r2SCAN meta-GGA run on Al2Cr3CuS8(11-23) surface (space group R3m, rhombohedral) finished: surface energy = 0.8 J m-2
r2SCAN+rVV10 run on Mg2SnTe4(001) surface (space group I-4, tetragonal) finished: surface energy = 0.4 J m-2